At the r²SCAN level, TiCuSi2(100) [P4/nmm, #129] (outermost layer TiCuSi2, subsurface TiCuSi2) shows an outer atoms move out from slab middle (Ti) of -0.11 Å and an outer atoms move out from slab middle (Cu) of -0.01 Å. According to r²SCAN, the (10-10) surface of Zr5AlSn3 [P63/mcm] (ending in Sn over Zr) has an outer atoms move out from slab middle (Sn) of 0.01 Å. At the r²SCAN level, Ca3PdAg2(101) [P4/mmm, #123] (outermost layer CaAg, subsurface CaPd) shows an outer atoms move out from slab middle (Ag) of -0.17 Å and an outer atoms move out from slab middle (Ca) of -0.12 Å. According to r²SCAN, Ca2B6O11(001) [P2_1/c, #14] (outermost layer BO (out of BO2), subsurface B, O (out of BO2), O, BO, BO, CaO2, 2 O, BO, Ca, BO, BO, Ca, BO, 2 O, CaO2, BO, BO, O and BO2) has an outer atoms move out from slab middle (O) of -0.39 Å and an outer atoms move out from slab middle (B) of -0.64 Å. At the r²SCAN level, La2MgCo(20-1) [C2/m, #12] (outermost layer La, subsurface Mg) shows an outer atoms move out from slab middle (La) of -0.16 Å. According to r²SCAN, VRh2Zn(001) [Pmmm, #47] (outermost layer half a layer of Zn, subsurface Rh) has an outer atoms move out from slab middle (Zn) of -0.10 Å. According to r²SCAN, the (131) surface of Ir2AuZn3 [Cmmm] (ending in Ir2AuZn3 over Ir2AuZn3) has an outer atoms move out from slab middle (Ir) of -0.17 Å and an outer atoms move out from slab middle (Au) of 0.15 Å. According to r²SCAN, LaRhAsN(102) [P4/nmm, #129] (outermost layer half a layer of N, subsurface Rh) has an outer atoms move out from slab middle (N) of -0.62 Å. At the r²SCAN+rVV10 level, Sr4OCl6(10-10) [P6_3mc, #186] (outermost layer Cl, subsurface 2 Cl) shows an outer atoms move out from slab middle (Cl) of 0.03 Å. At the r²SCAN level, Sr3(BO3)2(0001) [R-3c, #167] (outermost layer BO3, subsurface 3 Sr) shows an outer atoms move out from slab middle (O) of -0.16 Å and an outer atoms move out from slab middle (B) of -0.14 Å. According to r²SCAN+rVV10, La5ZnTe4(310) [I4/m, #87] (outermost layer La5ZnTe4, subsurface La5ZnTe4) has an outer atoms move out from slab middle (Te) of 0.22 Å and an outer atoms move out from slab middle (Zn) of -0.14 Å. At the r²SCAN level, the (10-1) surface of PdAuSe4 [P2/m] (ending in half a plane of Pd over Se) shows an outer atoms move out from slab middle (Pd) of -2.33 Å. At the r²SCAN+U level, the (10-14) surface of CoCO3 [R-3c] (ending in O over CoCO) shows an outer atoms move out from slab middle (O) of -0.05 Å. At the r²SCAN+rVV10 level, HgGeSe(100) [C2/m, #12] (outermost layer Hg, subsurface Ge) shows an outer atoms move out from slab middle (Hg) of 0.23 Å. According to r²SCAN+U, wolframite-type NiMoO4(111) (outermost layer O, subsurface O and O) has an outer atoms move out from slab middle (O) of -0.48 Å. At the r²SCAN+rVV10 level, the (001) surface of AlPSe4 [P-42c] (ending in 2 Se over AlP) shows an outer atoms move out from slab middle (Se) of 0.02 Å.